the gas-phase reaction Si(NMe2)3(O2CH) → Si(NMe2)3 + O2CH by r2SCAN-D4//PBE0-D3(BJ) (remark: not checked against measurements) => bond dissociation enthalpy (BDE) at 298 K 472.6 kJ/mol
gas-phase reaction GaCl2(OCH2CF3) → GaCl2 + OCH2CF3 by ωB97M-V//PBE0-D3(BJ) (remark: not checked against measurements) => bond dissociation enthalpy (BDE) at 298 K 362.4 kJ/mol, reaction Gibbs free energy at 298 K and 1 bar 307 kJ/mol, reaction Gibbs free energy at 500 K and 1 bar 267 kJ/mol, reaction Gibbs free energy at 700 K and 1 bar 226 kJ/mol
gas-phase reaction NbO(OEt)3 → NbO(OEt)2 + OEt by ωB97M(2)//PBE0-D3(BJ) (remark: not checked against measurements) => bond dissociation enthalpy (BDE) at 298 K 448.6 kJ/mol
gas-phase reaction Zr(OMe)3(OtBu) → Zr(OMe)3 + OtBu by ωB97M-V//PBE0-D3(BJ) (remark: not checked against measurements) => bond dissociation enthalpy (BDE) at 298 K 477.9 kJ/mol, reaction Gibbs free energy at 298 K and 1 bar 422 kJ/mol, reaction Gibbs free energy at 500 K and 1 bar 380 kJ/mol, reaction Gibbs free energy at 700 K and 1 bar 338 kJ/mol